DFT results

| Crystal | Space group | System | Theory | Net magnetic moment [μB/atom] |
|---|---|---|---|---|
| V4GaS8 | F-43m | (001) surface, 4.8 Å film | LDA | 0.21 |